We ran r2SCAN on tetragonal CuTl$_{2}$LiSe$_{4}$ (001) in I$\bar{4}$ and found that its surface energy is 0.41 J/m2.
When orthorhombic Bi$_{2}$Pm (102) in Pnma is calculated with r2SCAN, the work function is 4.29 eV.
We ran r2SCAN on YZr4N5 in C2/m and found that its density is 6.97 g/cm³, its energy above competing phases is 21 meV/atom, its cohesive energy is 7.02 eV/atom and its states at Fermi level is 0.30 per eV per atom.
We ran PBEsol on trigonal Ti$_{2}$CrO$_{6}$ (10$\bar{1}$0) in P$\bar{3}$1m and found that its work function is 5.81 eV.
When antiperovskite AlCe$_{3}$N (100) is calculated with r2SCAN, the surface energy is 0.96 J/m2.
When Ag2HgSnTe2Se2 in C2 is calculated with the study of doping limits (r2SCAN+rVV10, against HSE06's band edges), the n-type doping limit below the conduction-band bottom is -0.146 eV and the p-type doping limit above the valence-band top is 0.23 eV.
When monoclinic ReMnPb$_{2}$O$_{6}$ in C2/m is calculated with r2SCAN, the density is 9.63 g/cm³, the energy above competing phases is 45 meV/atom, the cohesive energy is 4.94 eV/atom and the states at Fermi level is 0.25 per eV per atom.
We ran optB86b-vdW on beta-GaS in P63/mmc and found that its density is 3.86 g/cm³ and its energy above competing phases is -89 meV/atom. Experimentally, it has a density of 3.86 g/cm³ (hexagonal (lamellar)).
We ran rev-vdW-DF2 on monoclinic SbTe$_{2}$ in C2/m and found that its theoretical band gap is 0.06 eV.
When monoclinic La$_{2}$Sr$_{2}$O$_{5}$ in C2/c is calculated with r2SCAN, the volume is 17.5 Å³/atom.
We ran r2SCAN on orthorhombic WTmC$_{2}$ (001) in Pnma and found that its work function is 4.63 eV.
We ran r2SCAN on orthorhombic Pd$_{4}$RbS$_{2}$ in Cmmm and found that its volume is 19.8 Å³/atom.